First-principles data

Calculations on titanium vanadium oxide (TiVO4) [#26] with MACE-MPA-0 (machine-learned potential) yield a lowest optical phonon at the zone centre (negative if imaginary) of -83.67 cm⁻¹.

With PET-OMat-S (machine-learned potential), we obtain for hafnium platinum silicide (HfPt3Si4) [#6] a lowest optical phonon at the zone centre (negative if imaginary) of 65.58 cm⁻¹.

Calculations on the Co-Ni-Cu compound CoNi2Cu2 [#164] with MACE-MPA-0 (machine-learned potential) yield a lowest optical phonon at the zone centre (negative if imaginary) of 75.15 cm⁻¹.

With PET-OMat-S (machine-learned potential), we obtain for the Lu-Ni-Ga-Mg compound Lu3NiGa2Mg3 [#189] a lowest optical phonon at the zone centre (negative if imaginary) of 71.04 cm⁻¹.

With PET-OMat-S (machine-learned potential), we obtain for Mg3CdGeO6 [#160] a lowest optical phonon at the zone centre (negative if imaginary) of 37.35 cm⁻¹.

Calculations on the Sc-Ag compound Sc2Ag5 [#139] with MACE-MPA-0 (machine-learned potential) yield a lowest optical phonon at the zone centre (negative if imaginary) of 65.75 cm⁻¹.

With PBEsol, we obtain for copper bismuth sulfide (CuBiS) [#1] a lowest optical phonon at the zone centre (negative if imaginary) of 31.08 cm⁻¹.

With PBEsol, we obtain for CoGeO3 [#155] a lowest optical phonon at the zone centre (negative if imaginary) of 152.7 cm⁻¹.